When orthorhombic indium(II) bromide(001) surface [Pnna] (thickness t = 10.3 Å) is calculated with DFT (PBEsol), the ionization energy is 6.30 eV. We ran DFT (r2SCAN) on orthorhombic barium manganese tetrafluoride(010) surface [Cmc2_1] (thickness t = 15.1 Å) (remark: not the ground state) and found that its ionization energy is 4.39 eV. When monoclinic BiAgSrSe3(010) surface [P2_1/m] (thickness t = 4.2 Å) is calculated with DFT (LDA), the ionization energy is 5.35 eV. We ran DFT (r2SCAN) on orthorhombic CaBaSi(010) surface [Pnma] (thickness t = 12.5 Å) and found that its ionization energy is 2.82 eV. When trigonal NiMg2O3(11-20) surface [P-3m1] (thickness t = 4.5 Å) is calculated with HISS (remark: doubtful: the run may have ended in a false, metastable or unconverged electronic or spin state), the ionization energy is 3.05 eV. We ran MS0 on rhombohedral SnSrS3(11-20) surface [R-3] (thickness t = 13.6 Å) and found that its ionization energy is 6.09 eV. When the (100) surface of Ba2Y2Ge2O [I4/mmm] (4.6 Å film) is calculated with hybrid DFT (HSE06), the ionization energy is 1.90 eV. We ran DFT (PBEsol) on tetragonal ThAsS(100) surface [P4/nmm] (thickness t = 7.9 Å) and found that its ionization energy is 4.31 eV. We ran hybrid DFT (HSE06) on the (11-20) surface of InAl2NAs2 [P3m1] (9.6 Å film) and found that its ionization energy is 5.63 eV. We ran N12-SX on hexagonal PbFrCO3F(11-20) surface [P-6m2] (thickness t = 5.4 Å) and found that its ionization energy is 6.09 eV. We ran TM on rhombohedral ZnCaSbH(11-20) surface [R-3m] (thickness t = 6.5 Å) and found that its ionization energy is 4.26 eV. When orthorhombic Cd5STe4(100) surface [Imm2] (thickness t = 4.5 Å) is calculated with DFT (PBEsol), the ionization energy is 5.50 eV.